r2SCAN+rVV10 gives rhombohedral TlInSe$_2$ in No. 160 a calculated density of 7.43 g/cm3 and an E$_{coh}$ of 3.25 eV per atom. Experimentally, TlInSe2 (tetragonal, I4/mcm) has a density of 7.18 g/cm³ (single crystal, 293 K).
PBEsol predicts that hexagonal Sc$_4$AgC$_2$I in No. 187 has a calculated density of 5.25 g/cm3 and a density of states at the Fermi level of 0.61 per eV per atom.
r2SCAN gives triclinic NbSbO$_4$ in No. 2 a calculated density of 5.38 g/cm3 and an E$_{coh}$ of 5.63 eV per atom. In experiments on NbSbO4 (stibiocolumbite, Pna21), the density is 5.68 g/cm³.
r2SCAN+rVV10 gives monoclinic Ca$_2$AcCu$_3$O$_6$ in No. 12 a calculated density of 6.49 g/cm3, a signed distance to the hull of all other phases (positive above) of 61 meV/atom, an E$_{coh}$ of 5.30 eV per atom and a density of states at the Fermi level of 0.14 per eV per atom.
rev-vdW-DF2 predicts that orthorhombic HgTaS$_2$ in No. 39 has a calculated density of 8.43 g/cm3 and a density of states at the Fermi level of 0.49 per eV per atom.
r2SCAN+rVV10 gives Th3N4 in R-3m a calculated density of 10.60 g/cm3, a signed distance to the hull of all other phases (positive above) of -227 meV/atom and an E$_{coh}$ of 7.36 eV per atom. In the lab, it shows a density of 10.5 g/cm³ (rhombohedral, theoretical (full) density).
r2SCAN gives tetragonal Th$_2$GeAs in No. 123 a calculated density of 9.15 g/cm3, a signed distance to the hull of all other phases (positive above) of -5 meV/atom, an E$_{coh}$ of 5.94 eV per atom and a density of states at the Fermi level of 0.43 per eV per atom.
r2SCAN gives Cs2LiPS4 in C2/c a calculated density of 2.89 g/cm3, a signed distance to the hull of all other phases (positive above) of -39 meV/atom and an E$_{coh}$ of 3.48 eV per atom.
r2SCAN predicts that hexagonal K$_3$ScSi$_2$O$_7$ in No. 194 has a calculated density of 2.93 g/cm3, a signed distance to the hull of all other phases (positive above) of -44 meV/atom and an E$_{coh}$ of 5.67 eV per atom.
r2SCAN gives orthorhombic Ba$_2$TeO$_4$ in No. 42 a calculated density of 5.94 g/cm3, a signed distance to the hull of all other phases (positive above) of 150 meV/atom and an E$_{coh}$ of 4.76 eV per atom.
LDA gives hexagonal ZrNb$_2$MoN$_4$ in No. 187 a calculated density of 8.41 g/cm3 and a density of states at the Fermi level of 0.34 per eV per atom.
r2SCAN gives orthorhombic YAgSe$_2$ in No. 19 a calculated density of 5.91 g/cm3, a signed distance to the hull of all other phases (positive above) of 10 meV/atom and an E$_{coh}$ of 4.44 eV per atom. Experimentally, it has a density of 5.79 g/cm³ (orthorhombic, AgErSe2 type, X-ray density).
rev-vdW-DF2 predicts that tetragonal CuGaCl$_4$ in No. 112 has a calculated density of 3.14 g/cm3 and a signed distance to the hull of all other phases (positive above) of -31 meV/atom.
r2SCAN+D4 gives monoclinic CdSb$_2$S$_4$ in No. 12 a calculated density of 4.24 g/cm3 and a signed distance to the hull of all other phases (positive above) of 25 meV/atom.
r2SCAN predicts that K4ZrTiO6 in Cm has a calculated density of 3.21 g/cm3 and an E$_{coh}$ of 5.23 eV per atom.
r2SCAN predicts that monoclinic CsRbAu in No. 12 has a calculated density of 4.08 g/cm3, a signed distance to the hull of all other phases (positive above) of 8 meV/atom, an E$_{coh}$ of 1.86 eV per atom and a density of states at the Fermi level of 0.64 per eV per atom.